DFT results

crystal; system; method; remark; net unpaired spin inside the atomic Voronoi polyhedron [electrons]
4H-silicon carbide; As_{Si}-B_{C} complex, 4H polytype, charge +1, spin 1/2, on the quasi-cubic site of C and the quasi-cubic site of Si, about C1 symmetry, nucleus: Si with 3 C at 1.88 to 1.89 Å and 1 B at 1.93 Å, 1.93 Å from the atom with the most spin; PBEsol on HSE06 geometries; probably depends on the cell's size; 0.004